Computed values

1. CaRaGe [P4/nmm]: DFT-r2SCAN in-plane (ab) hole effective mass 0.80 mₑ, effective hole mass along the crystallographic c axis 2.6 mₑ
2. La3Ga5HfO14 [P321]: DFT-r2SCAN in-plane (ab) hole effective mass 7.3 mₑ, effective hole mass along the crystallographic c axis 2.1 mₑ
3. MnMgF$_5$ [P2$_1$/c]: r2SCAN+U m* of holes at 3° from the c-axis 14 mₑ, b-axis hole mass m$_h$,b 16 mₑ
4. MnHfAs$_2$O$_8$ [I-4m2]: r2SCAN+U in-plane (ab) hole effective mass 6.2 mₑ, effective hole mass along the crystallographic c axis 15 mₑ